Computed values

According to r2SCAN+rVV10, the band of the Si-O stretch of O bonded to Mo and Si (mixed with the rock of CH3 bonded to N; one mode per cell) at the reacting site after the step O-H* + Mo(NtBu)2(NMe2)2 → O-Mo(NtBu)2(NMe2)* + HNMe2 on Q³ α-cristobalite SiO2(101) surface (4.9 SiOH nm⁻²) (1.6 nm² surface cell) (remark: not checked against measurements; the product may have lower forms) has an infrared intensity per cell for polarization perpendicular to the surface of 290 km/mol.